Simulation summary

crystal	space group	method	result
rhombohedral BaAu5In	R-3m	HSE06 hybrid DFT	theoretical band gap 0.00 eV
monoclinic Cu10Te4S13	Cm	r2SCAN meta-GGA	shear modulus 22.2 GPa; Young's modulus 57.1 GPa; Poisson ratio 0.29; density 4.76 g/cm³; hydrostatic bulk modulus 43.4 GPa; universal anisotropy index 0.65
RbScPo2	R-3m	r²SCAN with spin–orbit coupling	valence spin splitting 0.00 meV; valence spin splitting coefficient α 0.00 eV Å; conduction spin splitting 0.00 meV; conduction spin splitting coefficient α 0.00 eV Å
orthorhombic Na2LiGaP2	Ibam	r²SCAN shifted to the HSE06 gap	refractive index at long wavelengths 2.65; electronic permittivity 7.02; refractive index at 589 nm 2.95; birefringence at long wavelengths 0.182; birefringence at 589 nm 0.251; onset of direct absorption at 1 per μm 2.63 eV
tetragonal NH4BC4N4	I4_1/a	r²SCAN+rVV10	electron mass (in the ab plane) 13 m_e; electron mass (along c) 27 m_e
orthorhombic La3In4	Cmcm	r2SCAN meta-GGA	plasma frequency 1.73 eV; rms Fermi velocity 2.54 ×10⁵ m/s; resistivity times mean free path 44.2 ×10⁻¹⁶ Ω m²; lowest plasma frequency 1.36 eV; highest plasma frequency 2.29 eV; resistivity times mean free path along best axis 26.6 ×10⁻¹⁶ Ω m²
C14H9Cu2N5S2	P21	r²SCAN with spin–orbit coupling	valence spin splitting 4 meV; valence spin splitting coefficient α 0.09 eV Å; conduction spin splitting 0.00 meV
monoclinic La4RuSb	P2_1/m	r2SCAN meta-GGA	states at Fermi level with spin-orbit coupling 0.79 per eV per atom
orthorhombic NiCu3	Cmmm	r2SCAN meta-GGA	states at the Fermi level 0.45 per eV per atom
Sn2SiSe4	P21/m	r²SCAN+rVV10	electron mass (at 4° from [101]) 0.19 m_e; electron mass (along b) 0.29 m_e; electron mass (at 17° from [10−1]) 1.6 m_e
K3SiTe3	C2/m	r²SCAN+rVV10	bulk modulus 18 GPa
orthorhombic K4OBrCl	Cmcm	r²SCAN+rVV10	hole mass (along a) 1.2 m_e; hole mass (along c) 1.2 m_e